DFT results

r²SCAN predicts that CuAl3P2Se2 (P-4m2, No. 115) (remark: doubtful) has a direction-averaged optical dielectric constant of 7.157 and a long-wavelength refractive index n∞ averaged over polarisation directions of 2.675.
DFT-LDA predicts that SrCaCdI6 (P312, No. 149) has a direction-averaged optical dielectric constant of 4.480, a long-wavelength refractive index n∞ averaged over polarisation directions of 2.117 and an extraordinary minus ordinary refractive index of -0.099.
EV93 predicts that Sc2SiGeO7 (Cm, No. 8) has a direction-averaged optical dielectric constant of 3.556 and a long-wavelength refractive index n∞ averaged over polarisation directions of 1.886.
GGA-PBEsol predicts that Cs2Na2Mg4SbAs3 (I4mm, No. 107) (remark: doubtful) has a direction-averaged optical dielectric constant of 7.549 and a long-wavelength refractive index n∞ averaged over polarisation directions of 2.748.
r²SCAN gives ScAsSe3 (P21/m, No. 11) (remark: doubtful) a direction-averaged optical dielectric constant of 12.88 and a long-wavelength refractive index n∞ averaged over polarisation directions of 3.589.
GGA-PBEsol predicts that Ba2LiAgP2 (C2/m, No. 12) (remark: doubtful) has a direction-averaged optical dielectric constant of 10.59 and a long-wavelength refractive index n∞ averaged over polarisation directions of 3.254.
r²SCAN gives SrLaAuSTe2 (Cmcm, No. 63) (-0.8% isotropic strain within the (001) plane) (remark: doubtful) a direction-averaged optical dielectric constant of 8.453 and a long-wavelength refractive index n∞ averaged over polarisation directions of 2.907.
GGA-PBEsol gives Ca3PbS4 (P4/mmm, No. 123) (under 2 GPa) (remark: doubtful) a direction-averaged optical dielectric constant of 8.185 and a long-wavelength refractive index n∞ averaged over polarisation directions of 2.861.
r²SCAN gives CuGa2S3Br (Cm) (remark: doubtful) a direction-averaged optical dielectric constant of 5.810 and a long-wavelength refractive index n∞ averaged over polarisation directions of 2.410.
r²SCAN+D3(BJ)-ATM predicts that delafossite YCuO2 (R-3m, No. 166) has a direction-averaged optical dielectric constant of 4.647, a long-wavelength refractive index n∞ averaged over polarisation directions of 2.156 and an extraordinary minus ordinary refractive index of -0.159.
AM05 predicts that ScAl3N4 (R3m, No. 160) (+1.5% isotropic strain within the (0001) plane) has a direction-averaged optical dielectric constant of 5.413, a long-wavelength refractive index n∞ averaged over polarisation directions of 2.327 and an extraordinary minus ordinary refractive index of -0.060.
r²SCAN+D3(BJ) predicts that delafossite AgAlO2 (R-3m) has a direction-averaged optical dielectric constant of 5.323 and a long-wavelength refractive index n∞ averaged over polarisation directions of 2.307.